According to r²SCAN+rVV10, RbTlTe (Pnma, No. 62) has a formation energy of -0.80 eV atom⁻¹.
According to r²SCAN linear response, mean field, LiMnP (P4/nmm, No. 129) has a mean-field T_N from linear-response exchange constants of 1434 K.
At the DFT-PBEsol level, CoGe2 (Cmce) shows a formation energy of -0.24 eV atom⁻¹.
At the DFT-r2SCAN level, K2HfZr3O9 (P21/m) shows a formation energy of -3.32 eV atom⁻¹.
At the DFT-PBE level, U4As3 (I-43d, No. 220) shows a maximum local magnetic moment of 2.16 Bohr magnetons, a μ_0M of 0.80 T, a Fermi-level spin polarization magnitude of 70 % and an energy of the lowest non-ferromagnetic order relative to the ferromagnetic state of 24 meV per magnetic atom.
According to r²SCAN+rVV10, Na2FeSe2 (Ibam, No. 72) has a maximum local magnetic moment of 3.32 Bohr magnetons, a μ_0M of 0.00 T and an energy of the lowest non-ferromagnetic order relative to the ferromagnetic state of -13 meV per magnetic atom.
At the DFT-r2SCAN level, Ru2FeGa (P4/mmm) shows a formation energy of -0.18 eV atom⁻¹.
At the DFT-r2SCAN level, LiGaGe (P6_3mc, No. 186) shows a formation energy of -0.32 eV atom⁻¹.
According to r²SCAN+rVV10, In2ZrCl6 (Fm-3m, No. 225) has a volume of 27.1 Å³ per atom.
At the r²SCAN+U level, Lu3Ni2TaO9 (P21/c) shows a maximum local magnetic moment of 1.67 Bohr magnetons, a μ_0M of 0.00 T and an energy of the lowest non-ferromagnetic order relative to the ferromagnetic state of -31 meV per magnetic atom.
According to DFT-PBE, cubic barium calcium tungsten oxide has a calculated density of 6.51 g cm⁻³ and a crystal binding energy relative to isolated atoms of 6.09 eV atom⁻¹.
According to r²SCAN+rVV10, GdLuMn2I (P6_3mc, No. 186) has a bulk modulus B_0 of 48 GPa.
According to r²SCAN+D3, RbCH4(HF2) (Imm2, No. 44) has a volume of 11.4 Å³ per atom.
At the DFT-r2SCAN level, La3Mg4Cd4 (R-3m, No. 166) shows a computed electronic band gap of 0.00 eV.
According to r²SCAN+rVV10, Cs2LiAg3Cl6 (C2, No. 5) has a calculated density of 3.99 g cm⁻³, a decomposition energy ΔE_d (compound minus competing phases) of 47 meV/atom and a crystal binding energy relative to isolated atoms of 3.14 eV atom⁻¹.
At the r²SCAN+U level, AuVF6 (P2/m, No. 10) shows a formation energy of -2.21 eV atom⁻¹.
According to PET-MAD, on a structure that it relaxed and DFT didn't, the (0001) surface of TmPtZn4 (P63/mmc) has a ΔE_ads of H* (MLFF energy, MLFF-optimised geometry) of -0.59 eV, a MLIP adsorption energy of CO (MLIP-relaxed structure) of -0.91 eV and an adsorption energy difference E_ads(H) − E_ads(CO) from MLIP relaxations of 0.32 eV.
At the DFT-r2SCAN level, ThMnCoSi2 (I4/mmm, No. 139) shows a calculated density of 7.96 g cm⁻³, a crystal binding energy relative to isolated atoms of 5.32 eV atom⁻¹ and a D(E_F) of 0.507 per eV per atom.
At the r²SCANh level, silver hexathiohypodiphosphate (Ag2PS3) (P-31m, No. 162) shows a computed direct gap E_g^dir of 1.78 eV, a calculated density of 4.79 g cm⁻³ and a decomposition energy ΔE_d (compound minus competing phases) of 37 meV/atom.
According to r²SCAN+rVV10, Pb3PO2F7 (Pm, No. 6) has a magnetic moment per atom of 0.00 μB/atom.
According to DFT-PBE, EuRhB (I4/mmm, No. 139) has a formation energy of -0.38 eV atom⁻¹.
At the r²SCAN+U+rVV10 fit to orders, Monte Carlo level, tungsten trichloride (WCl3) (Pm-3m, No. 221) (transition: Néel) shows a Néel temperature T_N from a fit to the energies of magnetic orderings of 499 K.
At the DFT-r2SCAN level, LiBa2Cd (Fm-3m) shows a magnetic moment per atom of 0.00 μB/atom.
According to DFT-r2SCAN, K2La2MnTe5 (Cm, No. 8) has a formation energy of -1.49 eV atom⁻¹.